Q: What does rev-vdW-DF2 give for CH3NCNCH3 adsorbed on Si-terminated CoSi2(111)?
A: The shortest N-Si distance (adsorbate N, surface Si) is 1.83 Å, the shortest C-Co distance (adsorbate C, surface Co) is 1.94 Å, the shortest C-Si distance (adsorbate C, surface Si) is 2.34 Å and the longest C-N bond length in the adsorbate is 1.46 Å.